DFT results

| formula | space group | system | functional | result |
|---|---|---|---|---|
| K2IrF6 | No. 164 | (0001) slab, K termination above 3 F | DFT (r2SCAN) | surface energy 0.18 J/m² |
| TiSeS | No. 11 | - | r2SCAN+rVV10 | layer work function 5.65 eV; layer thickness between outermost nuclei 3.10 Å; layer strain when freed 0.0 %; layer spacing in the crystal 5.97 Å; shortest contact between layers 3.55 Å |